Calculated properties

[r2SCAN+DMFT on the frontier bands at 600 K with U = 2.3 eV and J = 0.28 eV] SrRu2O6 (P-31m), u: 2.3, j: 0.28, bands: r2scan, kelvin: 600: instantaneous local moment along one axis by DMFT on the frontier bands = 2.85 μB